* Ag1 Ga1 Se2 (space group P-4m2): r2SCAN+rVV10 bulk modulus 61 GPa; vs lab value: Ag1 Ga1 Se2 (chalcopyrite, I-42d): bulk modulus = 59.8 GPa
* Cs8 N22 O2 (space group Pmm2): r2SCAN magnetic moment 0.0 μB per atom
* B4 Ga2 Ta3 (space group Immm), (0 0 1) facet: r2SCAN adsorption energy of whole H2O in r2SCAN -0.51 eV
* As3 Ba5 (space group P6_3/mcm): r2SCAN+rVV10 volume 37 Å³ per atom
* ScCoRuSi (space group F-43m): r2SCAN magnetic moment 0.0 μB per atom
* Ir1 Ni1 Si1 (space group F-43m): r2SCAN (remark: −0.22 eV on another face) adsorption energy of O by r2SCAN 0.45 eV
* Li2 Pb1 S4 Zn1 (space group I-4), (1 0 2) facet: band alignment in G0W0 (on r2SCAN's bands) (remark: a learned potential puts a cut that couldn't be used 0.09 J/m² lower) ionisation energy by G0W0 7.38 eV, electron affinity by G0W0 4.83 eV
* Mg3 O6 W1 (space group I4/mmm), (0 0 1) facet: HSE06, as a correction to r2SCAN+rVV10 ionisation energy by HSE06 9.02 eV, electron affinity by HSE06 at the most stable face 7.59 eV